DFT results

Calculations on a neutral vacancy on the lead sublattice (V$_{Pb}$) (site 4 of 5) in triclinic Pb$_{5}$SnS$_{4}$Se$_{2}$ (P1) (36-atom cell, from the pure elements) with MACE-MPA-0 (machine-learned potential) yield a defect formation energy of 1.21 eV. Calculations on a neutral tellurium-on-thorium antisite (Te$_{Th}$) in tetragonal ThSbTe (P4/nmm) (24-atom cell, from the pure elements) with PET-OMat-S (machine-learned potential) yield a defect formation energy of 3.38 eV. With PET-OMat-S (machine-learned potential), we obtain for a neutral aluminum-on-scandium antisite (Al$_{Sc}$) in tetragonal Sc$_{2}$AlN$_{3}$ (I4/mmm) (30-atom cell, from the pure elements) a defect formation energy of 1.64 eV. With r2SCAN meta-GGA, we obtain for the neutral hydrogen self-interstitial (H$_{i}$) in trigonal CaGaGeH (P3m1) (36-atom cell, from the pure elements) a defect formation energy of 1.33 eV. Calculations on a neutral I vacancy in Ca3PI3 (Pm-3m) (28-atom cell, from the pure elements) with MACE-MPA-0 (machine-learned potential) yield a defect formation energy of 3.20 eV. Calculations on a neutral vacancy on the aluminum sublattice (V$_{Al}$) in zinc blende aluminum antimonide (32-atom cell, Sb-rich) with DFT-LDA yield a defect formation energy of 2.51 eV. Calculations on a neutral vacancy on the hafnium sublattice (V$_{Hf}$) in tetragonal HZO (HfZrO$_{4}$) (P$\bar{4}$2$_{1}$m) (24-atom cell, from the pure elements) with GGA-PBEsol (remark: doubtful) yield a defect formation energy of 17.22 eV. Calculations on a neutral gallium-on-scandium antisite (Ga$_{Sc}$) in rhombohedral Sc$_{3}$Al$_{2}$GaN$_{6}$ (R3) (24-atom cell, from the pure elements) with r2SCAN+D3(BJ) (remark: doubtful: it includes the strain energy of another functional's geometry) yield a defect formation energy of 2.46 eV. Calculations on a neutral vacancy on the hafnium sublattice (V$_{Hf}$) in orthorhombic HfTiN (Pmn2$_{1}$) (24-atom cell, from the pure elements) with PET-OMat-S (machine-learned potential) yield a defect formation energy of 3.47 eV. With DFT-LDA, we obtain for a neutral silicon-on-nickel antisite (Si$_{Ni}$) in cubic nickel disilicide (NiSi$_{2}$) (Fm$\bar{3}$m) (24-atom cell, Ni-rich) (remark: doubtful: it includes the strain energy of another functional's geometry) a defect formation energy of 3.61 eV. Calculations on a neutral vacancy on the aluminum sublattice (V$_{Al}$) (next to 8 Al and 4 Ti) in tetragonal Ti$_{2}$WMoAl$_{12}$ (I4/mmm) (32-atom cell, from the pure elements) with GGA-PBE (remark: doubtful: it includes the strain energy of another functional's geometry) yield a defect formation energy of 1.83 eV. With GGA-PBEsol, we obtain for a neutral Bi vacancy in BiAsO4 (I41/a) (24-atom cell, from the pure elements) (remark: doubtful) a defect formation energy of 8.22 eV.